Calculated properties

rev-vdW-DF2 predicts that PdGa2F8 [C2/m] has a density of 4.938 g/cm³, a mean distance to the nearest neighbour of 1.881 Å, a lattice constant a of 11.36 Å, a β of the conventional cell of 113.2 ° and a mean distance from the Ga site to its 4 nearest neighbours of 1.915 Å. LDA predicts that Sc2GaF9 [P-3m1, no. 164] (uniaxial strain ∥ [0001]: -3.6%, transverse dimensions constant) has a computed band gap of 6.52 eV. GFN1-xTB (tight binding) predicts that B20 CoSi [P213] (+2% uniaxial strain along [111], other dimensions held) has an energy relative to the unstrained cell of 3.865 meV/atom and a uniaxial stress, positive in tension of 5.165 GPa. r²SCAN predicts that ferberite (FeWO4) ((001)-plane biaxial strain: +2.25%, cell clamped out of plane) has a magnetic moment of 0.67 μB/atom. MACE-MPA-0 (machine-learned potential) gives CaZn2O3 [I-4m2] a formation energy of -1.98 eV/atom. HSE06 predicts that Cu2TlIn5P4S4 [I-42m, no. 121] has a volume of 23.7 Å³/atom. r²SCAN predicts that NaSrHfNbO6 [F-43m] has a volume of 13.1 Å³/atom. PET-OMAD-S (machine-learned potential) gives Sc4Li4Te7Se [R3m, no. 160] an elastic constant C11 of 74.25 GPa, an elastic constant C12 of 19.98 GPa, an elastic constant C13 of 19.65 GPa, an elastic constant C33 of 68.39 GPa and an elastic constant C44 of -6.00 GPa. PBEsol predicts that UPt2Sn [P6_3/mmc, no. 194] ((0001)-plane biaxial strain: +2.4%, cell clamped out of plane) has a computed band gap of 0.00 eV. Measurements on unstrained UPt2Sn (ZrPt2Al type, P63/mmc) find a band gap of 0 eV (a metal, no gap). HSE06 predicts that MgZnLa2Ge2 [Immm, no. 71] (at the lattice parameters of MgZnLa2Sn2) has a density of states within about 0.2 eV of the Fermi level of 0.359 states/eV per atom, a shear modulus (Hill average) of 30.94 GPa, a Young's modulus (Hill average) of 71.82 GPa, a Poisson's ratio (Hill average) of 0.161, a longitudinal speed of sound in a polycrystal of 3.858 km/s and a transverse speed of sound in a polycrystal of 2.453 km/s. LDA predicts that MgCu2SiS4 [Pmn2_1, no. 31] ((100) biaxial strain, ε = -0.75%) has a computed smallest direct gap of 1.942 eV. When unstrained MgCu2SiS4 (orthorhombic, Pmn21) is measured, the band gap is 3.2 eV. AM05 gives cubic GeTiO3 (remark: doubtful) an electron effective mass of 0.60 m_e.